DFT results

Ag2 In2 Sb1 [P-3m1] by BEEF-vdW (remark: doubtful: it relaxed to a cell whose proportions differ from the given one's by over 8%) -> heat of formation 0.1 eV atom⁻¹
Cl6 Pb1 Rb2 [P-3m1] by HSE06 -> calculated electronic band gap 2.6 eV